Calculated properties

[r2SCAN with HSE06 band edges] HfTiO4 in I4_1/a, dysprosium at the hafnium position, in the growth regime where the defect forms most readily: formation energy with Fermi level at valence band top (charge -1) = 2.35 eV
[DFT-r2SCAN] film of amorphous Al0.9Tm0.1O1.5 on GaN (remark: a learned potential made the glass): insulator density = 3.791 g/cm³, insulator's optical permittivity = 2.820
[DFT-r2SCAN] Gd2OsIrP2O2 in P-4m2, 189Os Mössbauer spectrum: quadrupole coupling (Os) = 8.84 mm/s, field gradient Vzz (Os) = 12.4 ×10²¹ V/m², field gradient's asymmetry (Os) = 0.00
[DFT-r2SCAN] Y2RuAuAl4 in Amm2: field gradient Vzz (Ru) = -1.17 ×10²¹ V/m², field gradient's asymmetry (Ru) = 0.41, quadrupole coupling size (Ru) = 13.0 MHz, highest NQR line (Ru) = 3.77 MHz, field gradient Vzz (Au) = 19.9 ×10²¹ V/m², field gradient's asymmetry (Au) = 0.05
[HSE06 + SOC] CsSb2S4 in P-1: undoped Seebeck coefficient (third, 900 K) = 53 μV/K
[HSE06 + SOC] rock-salt LaN, holes: Seebeck coefficient at 900 K (doping 1e+18 per cm³) = -82 μV/K, Seebeck coefficient at 900 K (doping 1e+19 per cm³) = 402 μV/K, Seebeck coefficient at 900 K (doping 1e+20 per cm³) = 362 μV/K, Seebeck coefficient at 900 K (doping 1e+21 per cm³) = 190 μV/K
[DFT-r2SCAN] K3CaIrO6 in R-3c, 193Ir Mössbauer parameters: quadrupole splitting (Ir) = 0.68 mm/s, field gradient Vzz (Ir) = 4.40 ×10²¹ V/m², field gradient's asymmetry (Ir) = 0.00
[G0W0 from HSE06] YNiSb in F-43m, structure from r2SCAN relaxation: calculated least direct gap = 1.54 eV
[DFT-r2SCAN] CoNi4Ir2 in C2/m: quadrupole coupling size (Ir) = 45.9 MHz, highest NQR line (Ir) = 24.7 MHz
[r2SCAN + SOC] HgMnTeO6 in P312: orbital moments (spins along c, Mn) = -0.017 μB, orbital moments (spins along [1 −1 0], Mn) = -0.017 μB
[DFT-r2SCAN] LaAu(CO3)2 in C2/c: electron polaron mass = 4.5 m_e
[r2SCAN with HSE06 band edges] Ba3(BO3)As in P63/mmc, Se on As's site, in the growth that favours it most (remark: further charges may be stable): formation energy with Fermi level in mid gap = -0.18 eV